First-principles data

Q: What does r2SCAN give for Zn3Pt3ZrHf2 in Amm2?
A: The avg. distance from Hf to its 11 NNs is 2.924 Å.